With optB88-vdW//rev-vdW-DF2, we obtain for the reaction HI* → H* + I* on Ru(0001) precovered with 1.3 dmbd per nm² (1.59 nm² cell, dmbd: 2,3-dimethylbutadiene) (remark: not checked against measurements) a reaction energy (each species adsorbed separately) of -2.13 eV.

With HSE06-D3(BJ)//r²SCAN+rVV10, we obtain for the reaction O-H* + O-WCl4* → (O)2WCl3* + HCl (later ligand exchange; following O-H* + WCl5 → O-WCl4* + HCl; the grafted W is bonded to one O and one OH of the surface) on amorphous InGaZnO₄ surface with an OH density of 6.9 nm⁻² (1.16 nm² simulation cell) (remark: not checked against measurements; charge probably enters the slab's conduction band, so it's sensitive to the k-mesh and method; its electronic state is in doubt; may be largely strain; one patch of a glass that a learned potential made; other bonds change too; the initial surface has a lower form; the reference surface relaxed to a lower form; the starting fragment isn't quite the equation's) a reaction energy (to the separated products) of 1.21 eV.

With RPBE//rev-vdW-DF2, we obtain for the reaction Ni(acac)2* → Ni(acac)* + acac* on Al-terminated NiAl(100) (acac: acetylacetonate) (remark: this method puts whole depositions too far uphill) a reaction energy (each species adsorbed separately) of -0.91 eV.

Calculations on conversion of the ring species cyclo[C(CH₂CH₃)(O)CHCHCHCH]* to cyclo[C(CH₂CH₃)(O)CHCCHCH]* with release of H* onto Ir(100) with r²SCAN+rVV10//rev-vdW-DF2 (remark: not checked against measurements) yield a reaction energy (each species adsorbed separately) of 0.24 eV.

With rev-vdW-DF2, we obtain for *NH₂ → *NH + *H on the Al/Ru-terminated RuAl(110) facet (remark: not checked against measurements) a reaction energy (each species adsorbed separately) of -0.58 eV.

Calculations on the reaction Hf(NH3)I4* → Hf(NH3)I3* + I* on Hf/N-terminated HfN(100) with RPBE//rev-vdW-DF2 (remark: this method puts whole depositions too far uphill) yield a reaction energy (each species adsorbed separately) of 0.09 eV.

With rev-vdW-DF2//r²SCAN+rVV10, we obtain for the reaction SiCl3* + H* → SiCl2* + HCl(g) (elimination from an adsorbed fragment; the group's Cl leaves with the other site's H) at two neighbouring atoms of a step's edge (Si-SiCl3 and Si-H) on otherwise H-covered Si(001)-2×1 with unrebonded SB steps (4.73 nm² cell) (remark: not checked against measurements; the path's product lies well above the lowest) a reaction energy (to the separated products) of 2.78 eV, a reaction energy (to the adsorbed products, before desorption) of 2.52 eV and a desorption energy of the gaseous product of 0.26 eV.

With optB88-vdW//rev-vdW-DF2, we obtain for the elementary step RhCl(PF₃)₂* + * → RhCl(PF₃)* + PF₃* on Rh(211) (remark: this method puts whole depositions too far uphill; a bond is so stretched that an adsorbate may be little more than its pieces) a reaction energy (each species adsorbed separately) of -0.56 eV.

With rev-vdW-DF2//r²SCAN+rVV10, we obtain for the etch step (*N)ZrF3 + HCl(g) → *NH + ZrClF3(g) (HCl breaking the last Zr-N back bond; once the site has reacted with 2 HF; Zr in place of the reacting Si atom; the site also has a dative bond to *NH2) on β-Si3N4(0001) with 6.0 NH2 and 6.0 NH per nm² (1.50 nm² cell) (remark: not checked against measurements) a reaction energy (from the separated reactants to the separated products) of 0.41 eV.

With rev-vdW-DF2, we obtain for the reaction CuCl* + H* → Cu* + HCl* on Al/Cu-terminated θ-CuAl2(101) (remark: this method puts whole depositions too far uphill) a reaction energy (each species adsorbed separately) of 1.38 eV.

Calculations on the surface reaction SiI₃N(C(CH₃)(NCH₃))(CH₃)(ads) → Me-amd(ads) + SiI₃(ads) on CoSi₂(110) (Co/Si termination) (Me-amd: N,N'-dimethylacetamidinate) with RPBE//rev-vdW-DF2 (remark: not checked against measurements; a lower, chelated state may have been missed) yield a reaction energy (each species adsorbed separately) of -2.48 eV.

With rev-vdW-DF2//r²SCAN+rVV10, we obtain for the reaction W(CO)5* → W(CO)4* + CO* (further dissociation; following W(CO)6 → W(CO)5* + CO*; the grafted W is bonded to four Pt of the surface) on pristine Pt(111) surface (1.07 nm² simulation cell) (remark: not checked against measurements; its electronic state is in doubt) a reaction energy of 0.10 eV and a reaction energy (to the product, at the best site found) of -0.20 eV.

Calculations on the reaction Ni(CH3CH(CH2)CH3)Cl* → NiCl* + CH3CH(CH2)CH3* on Al-terminated Ni2Al3(10-11) with rev-vdW-DF2 (remark: this method puts whole depositions too far uphill) yield a reaction energy (each species adsorbed separately) of -0.33 eV.

With r²SCAN+rVV10, we obtain for the reaction Ge-Se + HCl → Ge-Cl + H-Se of one molecule with one Ge-Se bond in amorphous GeSe2 (at one 2.4 Å bond picked for a low product, with the attacked Ge bonded to 4 Se, and the leaving Se to 2 Ge at an angle of 79° to the bond) (remark: this method missed its lab check on reaction energies; a learned potential made the glass) a reaction energy (from the free gas and the empty glass, negative if favourable) of -0.33 eV.

With HSE06-D3(BJ)//r²SCAN+rVV10 with a CCSD(T) cluster correction, we obtain for the reaction O-H* + O-BH2* → (O)2BH* + H2 (later ligand exchange; following O-H* + BH3 → O-BH2* + H2; the grafted B is bonded to one O and one OH of the surface) on OH-terminated amorphous SiO₂ (4.1 OH nm⁻²) (computational cell spanning 1.45 nm^2) (remark: not checked against measurements; one patch of a glass that a learned potential made) a reaction energy (to the separated products) of -0.90 eV, a reaction energy (to the adsorbed products, before desorption) of -0.99 eV and a desorption energy of the gaseous product of 0.09 eV.

With RPBE//rev-vdW-DF2, we obtain for the reaction Ni(iPr-dad)2* → Ni(CH3CH(CH3)NCHCHNC(CH3)CH3)(iPr-dad)* + H* on Ni/Si-terminated NiSi(010) (axes b < a < c) (iPr-dad: 1,4-diisopropyl-1,4-diazabutadiene) (remark: this method puts whole depositions too far uphill; may include a sideways shift of the top layer, which this method favours) a reaction energy (each species adsorbed separately) of 0.80 eV.

With optB88-vdW//rev-vdW-DF2, we obtain for decomposition of SiCl₂OC(CH₃)(CHC(CH₃)(O))* into SiClOC(CH₃)(CHC(CH₃)(O))* and Cl* on the Sc/Si termination of ScSi(010) (c < a < b axis convention) (remark: not checked against measurements) a reaction energy (each species adsorbed separately) of -1.20 eV.

Calculations on CH₂C* dissociation into CH₂* and C* on Si-terminated HfSi(210), cell axes b < c < a with RPBE//rev-vdW-DF2 (remark: not checked against measurements; the surface itself rearranges) yield a reaction energy (each species adsorbed separately) of 0.85 eV.

Calculations on the reaction SnCl2(g) → SnCl2* (addition to dangling bonds; the Sn atom bridges the two sites) at the two atoms of one dimer (bare Ge and bare Ge) on otherwise chlorine-terminated Si(001)-2×1 surface (computational cell spanning 2.36 nm^2) with HSE06-D3(BJ)//r²SCAN+rVV10 with a ωB97M-V cluster correction (remark: not checked against measurements) yield a reaction energy (from the separated reactants to the product) of -0.91 eV.

Calculations on the etch step (*Ge)GeBr3 + H(g) → *Ge• + GeHBr3(g) (H• breaking the last Ge-Ge back bond) on Ge(111), with one H on each top Ge atom (1.25 nm² cell) with r²SCAN+rVV10 (remark: not checked against measurements) yield a reaction energy (from the separated reactants to the separated products) of -0.59 eV, a reaction energy (from the separated reactants to the adsorbed products, before desorption) of -0.98 eV and a desorption energy of the gaseous product of 0.39 eV.

With r²SCAN+rVV10//rev-vdW-DF2, we obtain for the reaction Ti(cyclo[CCHCHCHCH])(Cp)* → Ti(Cp)* + cyclo[CCHCHCHCH]* on Si/Ti-terminated Ti5Si3(0001) (remark: this method puts whole depositions too far uphill; run without spin, with rev-vdW-DF2's change with spin added; the program warned about an electronic state; an adsorbate's ring lies on the surface, and has nearly left its metal) a reaction energy (each species adsorbed separately) of 0.02 eV.

With r²SCAN+rVV10//rev-vdW-DF2, we obtain for the reaction Al(CH3)Cl* → AlCl* + CH3* on Al-terminated D023-ZrAl3(110) (remark: this method puts whole depositions too far uphill) a reaction energy (each species adsorbed separately) of 0.41 eV.

Calculations on the reaction Al-O + HF → Al-F + H-O of one molecule with one Al-O bond in non-crystalline LaAlO₃ (lowest value found among bonds of this type) with r²SCAN on r²SCAN+rVV10 geometries (remark: the same calculation in r2SCAN+rVV10 missed its lab check on reaction energies; a learned potential made the glass; the search is unsure in glasses with a metal; the attacked bond doesn't fully break) yield a reaction energy (from the free gas and the empty glass, negative if favourable) of -1.99 eV.

With RPBE//rev-vdW-DF2, we obtain for the surface reaction SiF₂N(CH₃)₂* → SiFN(CH₃)₂* + F* over ZrSi₂(021), Si-terminated, axes c < a < b (remark: not checked against measurements) a reaction energy (each species adsorbed separately) of 0.10 eV.